Computed values

* r-boron nitride [R3m], carriers: holes: PBEsol, with HSE06's band energies magnitude of the thermoelectric power α for hole doping of 10¹⁸ cm⁻³ within that model 660 μV K⁻¹, density of states effective mass m*d of holes from HSE06 bands 5.93 m_e